iron monosilicide (FeSi) (Fm-3m, cubic)
functional: DFT-PBEsol
remark: not the ground state
magnetic moment: 0.65 μB per atom
experiment: FeSi (phase not stated): saturation moment per atom = 0.1 μB (5 K, disordered alloy, per Fe atom, magnetisation measurements)

K2FeCoSe4 (C2), +1.2% biaxial strain in the (001) plane
functional: DFT-PBE
magnetic moment: 0.13 μB per atom